Computed values

formula	symmetry	case	method	remark	result
gaseous SnH3(NCO)⁻	-	doublet, anion of: trihydrido(isocyanato)tin	ωB97X-D3(BJ)	-	Hirshfeld charge on the Sn atom 0.10 e; least positive Hirshfeld charge on one H atom -0.18 e; most positive Hirshfeld charge on one H atom -0.14 e; Hirshfeld charge on the isocyanato ligand -0.64 e; Hirshfeld spin population on the Sn atom 0.62; lowest Hirshfeld spin population on one H atom 0.02
slab of Si(110) whose top-layer atoms are each capped with one H	-	etch step (*Si)(*SiH)2SiH + HCl(g) → (*SiH)2SiHCl + *SiH (HCl breaking the Si-Si back bond), 1.25 nm² cell	HSE06-D3(BJ)//r2SCAN+rVV10 with a ωB97M-V cluster correction	r2SCAN+rVV10 missed its lab check on barriers	activation barrier (from the adsorbed state) 2.44 eV; transition-state energy (relative to the separated reactants) 2.31 eV; reverse barrier 2.75 eV; overall barrier (largest rise from any state to a later one) 2.44 eV
reaction CoCp2* → Co(cyclo[CCHCHCHCH])(Cp)* + H* on Al/Co-terminated CoAl(110)	-	-	harmonic transition-state theory on rev-vdW-DF2	this method missed its lab check on barriers; the program warned about an electronic state	log10 of the forward rate constant in s⁻¹ (200 °C) 12.8; log10 of the forward rate constant in s⁻¹ (300 °C) 13.0; log10 of the forward rate constant in s⁻¹ (400 °C) 13.0
tetragonal TiAl (titanium aluminide)	No. 123	indices of the four-atom cell	RPBE on rescaled r2SCAN geometries	not checked against measurements	bulk ballistic conductance per area at 300 K (along [11-2]) 0.798 ×10¹⁵ S/m²
amorphous InGaZnO4 of low density (5.24 g/cm³)	-	Ga atom (bonded to 5 O; 3.62 Å from the defect) at an O vacancy holding one H (charge -1; as H on metal; the missing O was bonded to 1 Ga and 2 Zn; nearest metals Zn at 1.6 Å, Ga at 1.7 Å, Zn at 2.1 Å, Zn at 2.8 Å and Zn at 3.7 Å)	HSE06 on r2SCAN geometries	such values missed their lab check; a learned potential made the glass; it may ionize in a larger cell; metals trap two of the electrons, and in HSE06 such forms are almost never as stable as charge +1	quadrupole coupling C_Q of ⁷¹Ga -10.6 MHz
fluorite CoSi₂ Σ11 (113)[1-10] symmetric tilt boundary with Ru replacing Co	-	1.07 solute atoms per nm²	r2SCAN	not checked against measurements	segregation energy from the same sort of site in bulk CoSi2 (negative if bound) (most stable site) -1.47 eV
unsupported (101) nanosheet comprising 8 cationic layers of m-HfO₂ (P21/c)	-	bare	r2SCAN+rVV10	not checked against measurements; the k-mesh can miss a band edge	electron affinity (from the bulk band edge, mean of both faces) 1.75 eV
nitrogen-on-oxygen substitutional defect in amorphous indium-gallium-zinc oxide (In:Ga:Zn molar ratio of 3:1:1)	-	at an O site originally bonded to Ga at 1.87 Å, In at 2.18 Å, In at 2.25 Å, In at 2.30 Å, Fermi level at the conduction band minimum, against ½N2 and ½O2	r2SCAN	a learned potential made the glass; not checked against measurements, and a related check on crystals missed; one site in one model	formation energy (charge +1) 5.88 eV; formation energy (charge -1) 4.23 eV
ThCr2Si2-type BaRh2As2	I4/mmm	r2SCAN structure	PBEsol + Boltzmann transport with a constant mean free path	not checked against measurements	transverse orbital magnetoresistance Δρ/ρ (averaged over three axes, with field times mean free path at 100 T nm) 0.92 %; transverse orbital magnetoresistance Δρ/ρ (averaged over three axes, with field times mean free path at 1000 T nm) 31 %; longitudinal orbital magnetoresistance Δρ/ρ (averaged over three axes, with field times mean free path at 100 T nm) 0.37 %; longitudinal orbital magnetoresistance Δρ/ρ (averaged over three axes, with field times mean free path at 1000 T nm) 13 %
gaseous SnH(OH)3	-	name: hydridotrihydroxotin	ωB97M-V//ωB97X-D3(BJ)	-	O 2p share of the orbital emptied by vertical ionization 82 %; H 1s share of the orbital emptied by vertical ionization 15 %; root-mean-square radius of the orbital emptied by vertical ionization 2.0 Å
first intermediate in the aqueous cleavage of the Si-Si bond of SiF-Si under the dimer of a nine-atom cage cut from Si(100) and capped with H (a cluster model of silicon) by F⁻	-	3 further explicit waters, etchant at 1 mol/L, associative path; at this point: adduct	ωB97M-V/SMD//B3LYP-D4	-	Si-Si Wiberg bond order (bond to the leaving group) 0.81; intrinsic atomic orbital charge on the central Si 0.84 e; intrinsic atomic orbital charge on the leaving Si 0.07 e
vacancy of Li at the 180° domain wall on (11-20) in R3c LiTaO3	-	the Y wall, charge -1, defect at (0.25, 0.25, 0.25) of the non-polar parent's rhombohedral cell, one defect per 81 Å² of wall	LDA on r2SCAN+rVV10 geometries	not checked against measurements	barrier for the same area of wall without the defect 0.126 eV
gas-phase reaction SnF4 + H2S → SnF3(SH) + HF	-	-	ωB97M(2)//PBE0-D3(BJ)	not checked against measurements	reaction enthalpy at 298 K -25.9 kJ/mol
the gas-phase dissociative ionization e⁻ + SiCl4(PMe3) → SiCl4⁺ + PMe3 + 2 e⁻	-	-	r2SCAN-D4//ωB97X-D3(BJ)	not checked against measurements	thermochemical threshold energy at 0 K 11.35 eV
SiH₂Cl(a) → SiHCl(a) + H(a) on CoSi(100)-Co/Si	-	-	harmonic transition-state theory on optB88-vdW//rev-vdW-DF2	the same calculation in rev-vdW-DF2 missed its lab check on barriers	log10 of the forward rate constant in s⁻¹ (200 °C) 10.8; log10 of the forward rate constant in s⁻¹ (300 °C) 11.3; log10 of the forward rate constant in s⁻¹ (400 °C) 11.7
reaction Cu(acac)2(g) + 4 Al(C2H5)3(g) → CuAl2(s) + 2 Al(C2H5)2(acac)(g) + 8 C2H4(g) + 4 H2(g)	-	acac: acetylacetonate	RPBE//rev-vdW-DF2	this method missed its lab check, putting depositions too far uphill	electronic reaction energy 1.13 eV; reaction free energy with each gas at 1 bar (200 °C) -5.20 eV; reaction free energy with each gas at 1 bar (300 °C) -6.30 eV; reaction free energy with each gas at 1 bar (400 °C) -7.39 eV